Simulation summary

Task: estimate the PBEsol result for LaWN3 (space group Pmc21) (on the lattice of YWN3).
Answer: lowest zone-centre optic mode frequency (negative when imaginary) 50.82 cm-1, one-third of the trace of the high-frequency dielectric tensor 11.09 and static refractive index n(0) averaged over directions 3.330

Task: estimate the r2SCAN result for WC-type zirconium monosulfide (+2% biaxial strain parallel to (10-10), zero out-of-plane strain).
Answer: lowest zone-centre optic mode frequency (negative when imaginary) 273.3 cm-1

Task: estimate the MACE-MPA-0 (machine-learned potential) result for Co2HfGa (space group P4/mmm).
Answer: lowest zone-centre optic mode frequency (negative when imaginary) 104.1 cm-1

Task: estimate the r2SCAN result for Ga3Al2P3Sb2 (space group Imm2) (-3% biaxial strain parallel to (001), zero out-of-plane strain).
Answer: lowest zone-centre optic mode frequency (negative when imaginary) 46.70 cm-1

Task: estimate the r2SCAN result for Ga5P4Sb (space group I-4m2).
Answer: lowest zone-centre optic mode frequency (negative when imaginary) 58.16 cm-1, direction-averaged lattice contribution to the thermal conductivity at 300 K 28.58 W/m-K, κ_L perpendicular to c at 300 K 34.58 W/m-K and lattice thermal conductivity (κ_xx + κ_yy + κ_zz)/3 at 300 K with one isotope per element 29.75 W/m-K

Task: estimate the PET-OMAD-S (machine-learned potential) result for beta-elemental tin ((110) biaxial strain, ε = +2%).
Answer: lowest zone-centre optic mode frequency (negative when imaginary) 41.05 cm-1

Q: What does HSE06 give for Fe2BiSbO8 (space group Immm)?
A: The lowest zone-centre optic mode frequency (negative when imaginary) is 79.48 cm-1.

Q: What does PET-OMat-S (machine-learned potential) give for Ti6MoWGe4 (space group C2/m)?
A: The lowest zone-centre optic mode frequency (negative when imaginary) is 94.50 cm-1.

Task: estimate the rVV10 result for AgNCO (space group P21/m).
Answer: lowest zone-centre optic mode frequency (negative when imaginary) 37.90 cm-1

Task: estimate the PBEsol result for HfPtNiCu (space group F-43m).
Answer: lowest zone-centre optic mode frequency (negative when imaginary) 126.3 cm-1

Task: estimate the r2SCAN result for magnesium selenide (space group R3m) (under uniaxial strain of +1.6% in the [1-100] direction).
Answer: lowest zone-centre optic mode frequency (negative when imaginary) 52.55 cm-1, direction-averaged lattice contribution to the thermal conductivity at 300 K 20.58 W/m-K, κ_L perpendicular to c at 300 K 21.23 W/m-K, κ_L along the c axis at 300 K 19.28 W/m-K and lattice thermal conductivity (κ_xx + κ_yy + κ_zz)/3 at 300 K with one isotope per element 22.74 W/m-K

Q: What does rVV10 give for NS2O (space group P-1)?
A: The lowest zone-centre optic mode frequency (negative when imaginary) is 38.88 cm-1.

Task: estimate the HSE06 result for PbNb2O6 (space group C2/m).
Answer: lowest zone-centre optic mode frequency (negative when imaginary) 47.39 cm-1

Q: What does LDA give for Ta2Pb (space group I4/mmm) ((110) biaxial strain, ε = -1.2%)?
A: The lowest zone-centre optic mode frequency (negative when imaginary) is 118.9 cm-1.

Q: What does r2SCAN give for VRuCoSi3 (space group R3m) (at 6 GPa)?
A: The lowest zone-centre optic mode frequency (negative when imaginary) is 163.2 cm-1.

Q: What does PET-OMat-S (machine-learned potential) give for NaAgHgGeSSe3 (space group P1) ((010) biaxial strain, ε = -2%)?
A: The lowest zone-centre optic mode frequency (negative when imaginary) is 25.66 cm-1.